{"formula": "amorphous Si–Se–S (25 at.% Si, 61 at.% Se and 14 at.% S)", "xc": "r2SCAN+rVV10", "remark": "a learned potential made the glass", "density [g/cm³]": 3.218, "Young's modulus [GPa]": 12.5, "mean coordination": 2.50, "mean bond length [Å]": 2.270, "formation energy [eV/atom]": -0.335}
{"formula": "amorphous (In0.7Ga0.3)2O3", "xc": "r2SCAN+rVV10", "remark": "a learned potential made the glass", "density [g/cm³]": 6.396, "Young's modulus [GPa]": 108, "mean coordination of the cations": 5.28, "mean bond length [Å]": 2.092, "formation energy [eV/atom]": -1.84}
{"formula": "amorphous Fe78B13Cr9", "xc": "r²SCAN", "remark": "a learned potential made the glass", "density [g/cm³]": 7.337, "mean coordination": 12.4, "mean bond length [Å]": 2.529, "formation energy [eV/atom]": 0.117}
{"formula": "amorphous InGeSnOx (In:Ge:Sn = 66:24:10)", "xc": "r2SCAN+rVV10", "remark": "a learned potential made the glass", "density [g/cm³]": 6.286, "Young's modulus [GPa]": 103, "mean coordination of the cations": 5.46, "mean bond length [Å]": 2.077, "formation energy [eV/atom]": -1.78}
{"formula": "amorphous SiAlTiOx (Si:Al:Ti = 57:23:20)", "xc": "r2SCAN+rVV10", "remark": "a learned potential made the glass", "density [g/cm³]": 2.553, "Young's modulus [GPa]": 73.1, "mean coordination of the cations": 4.17, "mean bond length [Å]": 1.702, "formation energy [eV/atom]": -3.05}
{"formula": "amorphous InGaGeOx (In:Ga:Ge = 69:23:8)", "xc": "r2SCAN+rVV10", "remark": "a learned potential made the glass", "density [g/cm³]": 6.405, "Young's modulus [GPa]": 110, "mean coordination of the cations": 5.35, "mean bond length [Å]": 2.086, "formation energy [eV/atom]": -1.83}
{"formula": "amorphous Hf-Y-Zr-O-N (cation ratio Hf:Y:Zr = 45:31:24, N/(N+O) = 0.5)", "xc": "r2SCAN+rVV10", "remark": "a learned potential made the glass", "density [g/cm³]": 7.361, "Young's modulus [GPa]": 144, "mean coordination of the cations": 5.77, "mean bond length [Å]": 2.200, "formation energy [eV/atom]": -2.70}
{"formula": "amorphous Zn40In36Al24 oxide", "xc": "r2SCAN+rVV10", "remark": "a learned potential made the glass", "density [g/cm³]": 5.492, "Young's modulus [GPa]": 102, "mean coordination of the cations": 4.68, "mean bond length [Å]": 2.009, "formation energy [eV/atom]": -2.05}
{"formula": "amorphous Ti52Ta30Al18 oxide", "xc": "r2SCAN+rVV10", "remark": "a learned potential made the glass", "density [g/cm³]": 5.239, "Young's modulus [GPa]": 112, "mean coordination of the cations": 5.43, "mean bond length [Å]": 1.926, "formation energy [eV/atom]": -3.18}
{"formula": "Co–Nb–Ni–Si glass (50 at.% Co, 20 at.% Nb, 15 at.% Ni and 15 at.% Si)", "xc": "r²SCAN", "remark": "a learned potential made the glass", "density [g/cm³]": 8.278, "mean coordination": 12.3, "mean bond length [Å]": 2.594, "formation energy [eV/atom]": -0.140}
{"formula": "amorphous Ga–Ge–As–Te (6 at.% Ga, 11 at.% Ge, 17 at.% As and 66 at.% Te)", "xc": "r2SCAN+rVV10", "remark": "a learned potential made the glass", "density [g/cm³]": 5.381, "Young's modulus [GPa]": 20.5, "mean coordination": 2.63, "mean bond length [Å]": 2.671, "formation energy [eV/atom]": 0.0295}
{"formula": "amorphous Co74B19C7", "xc": "r²SCAN", "remark": "a learned potential made the glass", "density [g/cm³]": 8.210, "mean coordination": 11.6, "mean bond length [Å]": 2.361, "formation energy [eV/atom]": 0.0976}
{"formula": "amorphous Sn-Zn-In-O (cation ratio Sn:Zn:In = 51:32:17)", "xc": "r2SCAN+rVV10", "remark": "a learned potential made the glass", "density [g/cm³]": 6.356, "Young's modulus [GPa]": 117, "mean coordination of the cations": 5.33, "mean bond length [Å]": 2.062, "formation energy [eV/atom]": -1.71}
{"formula": "amorphous Sb–Se–S (7 at.% Sb, 13 at.% Se and 80 at.% S)", "xc": "r2SCAN+rVV10", "remark": "a learned potential made the glass", "density [g/cm³]": 2.628, "Young's modulus [GPa]": 10.9, "mean bond length [Å]": 2.186, "formation energy [eV/atom]": 0.0614}
{"formula": "amorphous LaNbOx (La:Nb = 62:38)", "xc": "r2SCAN+rVV10", "remark": "a learned potential made the glass", "density [g/cm³]": 5.722, "Young's modulus [GPa]": 77.8, "mean coordination of the cations": 6.62, "mean bond length [Å]": 2.327, "formation energy [eV/atom]": -3.46}
{"formula": "amorphous indium silicon oxide (Si/(In+Si) = 0.21)", "xc": "r2SCAN+rVV10", "remark": "a learned potential made the glass", "density [g/cm³]": 5.964, "Young's modulus [GPa]": 96.1, "mean coordination of the cations": 5.30, "mean bond length [Å]": 2.075, "formation energy [eV/atom]": -2.05}
{"formula": "amorphous InMgSnOx (In:Mg:Sn = 73:17:10)", "xc": "r2SCAN+rVV10", "remark": "a learned potential made the glass", "density [g/cm³]": 6.398, "Young's modulus [GPa]": 115, "mean coordination of the cations": 5.54, "mean bond length [Å]": 2.133, "formation energy [eV/atom]": -1.93}
{"formula": "amorphous Ga/In-doped ZnO (14 cation % Ga and 6 cation % In)", "xc": "r2SCAN+rVV10", "remark": "a learned potential made the glass", "density [g/cm³]": 5.655, "Young's modulus [GPa]": 98.2, "mean coordination of the cations": 4.27, "mean bond length [Å]": 1.981, "formation energy [eV/atom]": -1.63}
{"formula": "Fe–Co–Nb–B glass (45 at.% Fe, 18 at.% Co, 11 at.% Nb and 26 at.% B)", "xc": "r²SCAN", "remark": "a learned potential made the glass", "density [g/cm³]": 7.615, "mean coordination": 11.9, "mean bond length [Å]": 2.468, "formation energy [eV/atom]": -0.0387}
{"formula": "amorphous ZrBiTeOx (Zr:Bi:Te = 40:34:26)", "xc": "r2SCAN+rVV10", "remark": "a learned potential made the glass", "density [g/cm³]": 6.321, "Young's modulus [GPa]": 62.2, "mean coordination of the cations": 5.43, "mean bond length [Å]": 2.157, "formation energy [eV/atom]": -2.24}
{"formula": "amorphous AlBSiOx (Al:B:Si = 73:22:5)", "xc": "r2SCAN+rVV10", "remark": "a learned potential made the glass", "density [g/cm³]": 2.940, "Young's modulus [GPa]": 136, "mean coordination of the cations": 4.30, "mean bond length [Å]": 1.737, "formation energy [eV/atom]": -3.04}
{"formula": "amorphous As–Te–Se (32 at.% As, 29 at.% Te and 39 at.% Se)", "xc": "r2SCAN+rVV10", "remark": "a learned potential made the glass", "density [g/cm³]": 4.879, "Young's modulus [GPa]": 15.4, "mean coordination": 2.37, "mean bond length [Å]": 2.537, "formation energy [eV/atom]": 0.0275}
{"formula": "amorphous Ga–Ge–Te (15 at.% Ga, 8 at.% Ge and 77 at.% Te)", "xc": "r2SCAN+rVV10", "remark": "a learned potential made the glass", "density [g/cm³]": 5.411, "Young's modulus [GPa]": 19.8, "mean coordination": 2.73, "mean bond length [Å]": 2.704, "formation energy [eV/atom]": -0.0575}
{"formula": "amorphous HfAlSiOx (Hf:Al:Si = 71:17:12)", "xc": "r2SCAN+rVV10", "remark": "a learned potential made the glass", "density [g/cm³]": 7.743, "Young's modulus [GPa]": 132, "mean coordination of the cations": 5.78, "mean bond length [Å]": 2.025, "formation energy [eV/atom]": -3.54}
{"formula": "amorphous In-Sn-Ga-O (cation ratio In:Sn:Ga = 39:39:22)", "xc": "r2SCAN+rVV10", "remark": "a learned potential made the glass", "density [g/cm³]": 6.470, "Young's modulus [GPa]": 114, "mean coordination of the cations": 5.51, "mean bond length [Å]": 2.066, "formation energy [eV/atom]": -1.82}
{"formula": "amorphous Sb25Si13Ge11Te51", "xc": "r2SCAN+rVV10", "remark": "a learned potential made the glass", "density [g/cm³]": 5.288, "Young's modulus [GPa]": 22.7, "mean coordination": 2.77, "mean bond length [Å]": 2.716, "formation energy [eV/atom]": 0.0426}
{"formula": "amorphous InSnGeOx (In:Sn:Ge = 52:36:12)", "xc": "r2SCAN+rVV10", "remark": "a learned potential made the glass", "density [g/cm³]": 6.536, "Young's modulus [GPa]": 112, "mean coordination of the cations": 5.65, "mean bond length [Å]": 2.090, "formation energy [eV/atom]": -1.77}
{"formula": "amorphous TaAlOx (Ta:Al = 64:36)", "xc": "r2SCAN+rVV10", "remark": "a learned potential made the glass", "density [g/cm³]": 6.319, "Young's modulus [GPa]": 92.5, "mean coordination of the cations": 5.10, "mean bond length [Å]": 1.903, "formation energy [eV/atom]": -3.07}
{"formula": "amorphous Ge–As–Se–S (46 at.% Ge, 11 at.% As, 31 at.% Se and 12 at.% S)", "xc": "r2SCAN+rVV10", "remark": "a learned potential made the glass", "density [g/cm³]": 4.528, "Young's modulus [GPa]": 34.2, "mean coordination": 3.04, "mean bond length [Å]": 2.437, "formation energy [eV/atom]": -0.102}
{"formula": "amorphous HfZrBaOx (Hf:Zr:Ba = 72:17:11)", "xc": "r2SCAN+rVV10", "remark": "a learned potential made the glass", "density [g/cm³]": 8.174, "Young's modulus [GPa]": 134, "mean coordination of the cations": 6.58, "mean bond length [Å]": 2.209, "formation energy [eV/atom]": -3.69}
{"formula": "W–Fe–B glass (55 at.% W, 30 at.% Fe and 15 at.% B)", "xc": "r²SCAN", "remark": "a learned potential made the glass", "density [g/cm³]": 14.93, "mean coordination": 12.3, "mean bond length [Å]": 2.678, "formation energy [eV/atom]": 0.242}
{"formula": "amorphous HfNbOx (Hf:Nb = 71:29)", "xc": "r2SCAN+rVV10", "remark": "a learned potential made the glass", "density [g/cm³]": 8.044, "Young's modulus [GPa]": 139, "mean coordination of the cations": 6.45, "mean bond length [Å]": 2.082, "formation energy [eV/atom]": -3.46}